Computed values

## Ag3Ga (space group Pm-3m)
optPBE-vdW results
bulk modulus: 78 GPa

## WNbPt2 (space group Cmmm, No. 65)
BEEF-vdW results
bulk modulus: 251 GPa

## CdGa2PbAs4 (space group I-42m, No. 121)
PET-OMat-S+D3(BJ) (machine-learned potential) results
bulk modulus: 55 GPa

## In2SeS (space group P-3m1, No. 164)
DFT-LDA results
bulk modulus: 32 GPa